DFT results

[r2SCAN ΔSCF] zinc-blende Si0.5Ge0.5, Cd atom occupying a Si lattice site (Cd_Si), an ordered alloy, charge -2, atom: Ge with 3 Si at 2.36 to 2.37 Å and 1 Cd at 2.51 Å, 2.5 Å from the defect (remark: such values missed their lab check; one k-point can split like atoms by about 0.3 eV): Ge 2p core-electron binding energy shift (ΔCEBE) relative to the pristine lattice = -1.20 eV, initial-state term of ΔEB(Ge 2p) (defective minus perfect crystal) = -1.15 eV, screening contribution to the Ge 2p binding-energy shift with respect to the pristine crystal = -0.05 eV
[r2SCAN+rVV10] Cl/β-Si3N4(10-10) (bare surface), 0.76 adsorbates per nm²: slab deformation energy = 0.96 eV, interaction energy between the deformed adsorbate and the deformed surface = -5.75 eV, change in nonlocal dispersion energy on adsorption = -0.07 eV, ΔZPE of adsorption = 0.04 eV, maximum harmonic frequency of the adsorbate = 615 cm-1
[r²SCAN] Al-doped antipolar orthorhombic Pbca Hf0.5Zr0.5O2 with 6.25% Al on the cation sites and 1.56% charge-compensating O vacancies on the O sites, εxx = εyy = +1% referred to the polar phase's (111) plane, this phase's own lowest-energy orientation, one SQS realization, Hf15Zr15Al2O63 (remark: not checked against measurements): energy difference from the polar Pca2_1 film, E − E_film(Pca2_1) = 5.6 meV per formula unit
[r2SCAN+rVV10] wurtzite-type Al0.75Sc0.25N containing Si at 6.25% of cation sites and charge-balancing cation vacancies at 2.08% of cation sites, unstressed, disorder represented by a single Al32Sc12Si3N48 quasirandom cell: N effective coordination number = 3.6, mean bond length at N sites = 1.912 Å